Computed values

| crystal | space group | system | method | remark | result |
|---|---|---|---|---|---|
| amorphous In-Ga-Zn oxide (In:Ga:Zn = 3:1:1) | - | Zn atom (neighbours O at 1.89, 1.93, 2.05 and 2.19 Å; nearest metal In at 3.12 Å; 2.07 Å from the defect) at an O vacancy (charge +2; the missing O was bonded to 2 In, 1 Ga and 1 Zn; nearest metals Zn at 2.1 Å, In at 2.4 Å, Ga at 2.5 Å, In at 2.7 Å and Zn at 3.3 Å) | LAK ΔSCF on r2SCAN geometries | not checked against measurements; a learned potential made the glass; includes a lasting rearrangement of the glass; without the cell's charged background, about 0.2 eV higher per unit of positive charge | Zn 2p XPS binding energy shift vs. the mean over Zn atoms in the defect-free film 0.44 eV |
| gas-phase reaction between WO2Cl2 and CH4 yielding the addition product W(CH3O)(OH)Cl2 | - | - | ωB97X-D3(BJ) | - | W partial charge in the first reactant (Hirshfeld scheme) 0.78 e; H–C bond length (reacting bond, second reactant) 1.10 angstrom; Mayer bond order of the second reactant's reacting hydrogen–carbon bond 1.00 |
| step in which adsorbed NH2 and adsorbed O react to give adsorbed NH and adsorbed OH on Mo(110) | - | - | rev-vdW-DF2 | this method missed its lab check | activation barrier with respect to the separately adsorbed reactants 1.00 eV |
| SiOCH model surface of methylated a-SiO2 (2.8 Si-CH3/nm², 1.4 OH/nm²) | - | reaction OH* + MeSH → SMe* + H2O (MeSH = methanethiol), 1.45 nm² cell | r2SCAN+rVV10 | one patch of a glass that a learned potential made; the slab may have a lower form | d_TS(H–O) of the bond formed in the reaction 1.12 angstrom; d_TS(Si–S) of the bond formed in the reaction 2.40 angstrom; d_TS(S–H) of the bond cleaved in the reaction 1.76 angstrom; d_TS(Si–O) of the bond cleaved in the reaction 1.80 angstrom; lower bound on the magnitude of the imaginary vibrational frequency at the transition state 602 cm-1; ΔZPE‡ relative to the separated reactants 0.00 eV |
| amorphous In-Ga-Zn oxide (In:Ga:Zn = 1:3:2) | - | H atom (neighbours Zn at 1.71 Å (which has 4 O), Zn at 1.86 Å (3 O); nearest O at 2.41 and 2.43 Å) with the most spin in its sphere at interstitial H (charge 0; as H on metal; nearest metals Zn at 1.7 Å, Zn at 1.9 Å, Zn at 2.7 Å, In at 2.8 Å and Zn at 2.8 Å) | LAK on r2SCAN geometries | a learned potential made the glass; this form is never the stable one in HSE06 | isotropic part of the ¹H hyperfine tensor 793 MHz; smallest-magnitude principal value of the ¹H hyperfine tensor 791 MHz; second-strongest principal hyperfine coupling to the hydrogen-1 nucleus 793 MHz; principal hyperfine parameter A_ii of ¹H (largest in magnitude) 795 MHz |
| amorphous In-Ga-Zn oxide (In:Ga:Zn = 1:4:1) | - | O atom (of a hydroxyl; neighbours Ga at 1.92 Å (which has 5 O), Ga at 2.04 Å (5 O), In at 2.55 Å (6 O); H at 0.991 Å; 0.99 Å from the defect) at interstitial H (charge -1; as a hydroxyl; nearest metals Ga at 2.4 Å, Ga at 2.5 Å, In at 2.6 Å, Ga at 2.7 Å and In at 2.9 Å) | r2SCAN | not checked against measurements; a learned potential made the glass; metals trap two of the electrons, and in HSE06 such forms are almost never as stable as charge +1; includes a lasting rearrangement of the glass; without the cell's charged background, about 0.2 eV higher per unit of positive charge; with the core hole its sign may differ | initial-state oxygen 1s core-electron binding energy minus its mean value in the film without defects 0.90 eV; initial-state O 1s core-level binding energy shift relative to the same atom in the defect-free structure 1.06 eV |
| monoclinic HfO2 | P21/c | C on O's site next to F on O's site, charge 0, spin 1/2, on the O site with 4 Hf at a mean 2.20 Å and the O site with 3 Hf at a mean 2.08 Å, about C1 symmetry, nucleus: O with 4 Hf at 2.13 to 2.27 Å, 2.75 Å from the atom with the most spin | DD-PBE0 on HSE06 geometries | this charge is never the stable one | ¹⁷O A_iso -12.7 MHz; b(¹⁷O) in A∥ = a + 2b -5.72 MHz; net unpaired spin inside the atomic Voronoi polyhedron 0.037 electrons |
| HfN | Fm-3m | Ni on N's site | RPBE on r2SCAN geometries | not checked against measurements | Ni impurity formation energy, referenced to bulk Ni and N2 4.09 eV |